{"formula": "Fd-3m Si_(1−x)Sb_x with x = 0.463% (2.3×10²⁰ substitutional Sb atoms per cm³)", "case": "without spin-orbit coupling, periodic arrangement of neutral dopant atoms, undoped bulk r2SCAN cell dimensions", "xc": "TASK on r2SCAN geometries", "remark": "the same calculation in HSE06 missed its lab check", "calculated ΔEg on doping (host-like band edges) [eV]": -0.015}